Calculated properties

triclinic C18H33N3O5 (P1); r2SCAN+rVV10; bandgap pressure coefficient α_P: 76.9 meV/GPa; calculated slope of E_g versus the natural logarithm of volume: -0.85 eV; calculated hydrostatic deformation potential of the lowest direct gap (dE/d ln V): -0.73 eV; incompressibility K: 11.1 GPa
thallium jarosite (TlFe3(SO4)2(OH)6); r2SCAN+U; bandgap pressure coefficient α_P: -103 meV/GPa; calculated slope of E_g versus the natural logarithm of volume: 4.62 eV; calculated hydrostatic deformation potential of the lowest direct gap (dE/d ln V): 4.90 eV; logarithmic volume derivative of the magnetic moment: 0.04; incompressibility K: 44.9 GPa
rhombohedral C4 O12 Sr1 Zn3 (R32); r²SCAN; bandgap pressure coefficient α_P: 28.7 meV/GPa; calculated slope of E_g versus the natural logarithm of volume: -3.18 eV; calculated hydrostatic deformation potential of the lowest direct gap (dE/d ln V): -3.28 eV; incompressibility K: 111 GPa
orthorhombic H6 Hf1 Rb2 (Ama2); r²SCAN; bandgap pressure coefficient α_P: -27.5 meV/GPa; calculated slope of E_g versus the natural logarithm of volume: 0.93 eV; calculated hydrostatic deformation potential of the lowest direct gap (dE/d ln V): 0.93 eV; incompressibility K: 33.8 GPa
monoclinic As1 Ca2 Sb1 Zn1 (P21/m); r2SCAN+rVV10; bandgap pressure coefficient α_P: -43.6 meV/GPa; calculated slope of E_g versus the natural logarithm of volume: 1.47 eV; calculated hydrostatic deformation potential of the lowest direct gap (dE/d ln V): 2.58 eV; incompressibility K: 33.7 GPa
hexagonal Nb2 O9 Sr4 (P63/m); r²SCAN; bandgap pressure coefficient α_P: 1.3 meV/GPa; calculated slope of E_g versus the natural logarithm of volume: -0.12 eV; calculated hydrostatic deformation potential of the lowest direct gap (dE/d ln V): -0.71 eV; incompressibility K: 90.2 GPa
monoclinic Cr1 Li4 O6 Pa1 (C2); r2SCAN+U; bandgap pressure coefficient α_P: 9.9 meV/GPa; calculated slope of E_g versus the natural logarithm of volume: -0.90 eV; calculated hydrostatic deformation potential of the lowest direct gap (dE/d ln V): -0.59 eV; logarithmic volume derivative of the magnetic moment: 0.05; incompressibility K: 90.8 GPa
rhombohedral Cl2 Cs1 I1 (R-3m); r2SCAN+rVV10; bandgap pressure coefficient α_P: -59.0 meV/GPa; calculated slope of E_g versus the natural logarithm of volume: 0.93 eV; calculated hydrostatic deformation potential of the lowest direct gap (dE/d ln V): 0.45 eV; incompressibility K: 15.7 GPa
TlSrPS4 (Pnma); r2SCAN+rVV10; bandgap pressure coefficient α_P: -126 meV/GPa; calculated slope of E_g versus the natural logarithm of volume: 3.52 eV; calculated hydrostatic deformation potential of the lowest direct gap (dE/d ln V): 3.54 eV; incompressibility K: 27.9 GPa
Ba2SrB2S6 (C2/m); r2SCAN+rVV10; bandgap pressure coefficient α_P: -12.3 meV/GPa; calculated slope of E_g versus the natural logarithm of volume: 0.52 eV; calculated hydrostatic deformation potential of the lowest direct gap (dE/d ln V): 0.20 eV; incompressibility K: 41.9 GPa
tetragonal C32H32ClN4O4Ru2 (I-4); r2SCAN+rVV10; bandgap pressure coefficient α_P: -6.6 meV/GPa; calculated slope of E_g versus the natural logarithm of volume: 0.11 eV; calculated hydrostatic deformation potential of the lowest direct gap (dE/d ln V): 0.11 eV; incompressibility K: 16.5 GPa
Bi2Cu2O2SeS (P4mm); r²SCAN; bandgap pressure coefficient α_P: 37.4 meV/GPa; calculated slope of E_g versus the natural logarithm of volume: -3.24 eV; calculated hydrostatic deformation potential of the lowest direct gap (dE/d ln V): -4.96 eV; incompressibility K: 86.5 GPa